Computed values

crystal & space group & theory & remark & formation energy [eV per atom] \\
\hline
Pb2Si7C & R3m & revTPSS & doubtful: it includes the strain energy of another functional's geometry & 0.42 \\